Calculated properties

Compound, Symmetry, Case, Theory, Remark, Quadrupole coupling eQVzz/h of ⁷⁵As [MHz], Net spin on the atom (in its Voronoi cell) [electrons]
zinc-blende GaAs, F-43m, "Sn on As's site, charge 0, spin 1/2, about C1 symmetry, nucleus: As with 4 Ga at 2.45 to 2.47 Å, 4.05 Å from the atom with the most spin", r2SCAN on HSE06 geometries, probably depends on the cell's size; sensitive to the k-mesh, 14.7, 0.049